formula  symmetry  case  method  result
B2 AlPd  Pm-3m, #221  NSP calculation  DFT-PBE  bulk elastic modulus 155 GPa
CuPt-ordered GaAlAs2  R3m  -  r2SCANh  net spin moment 0.00 μB/atom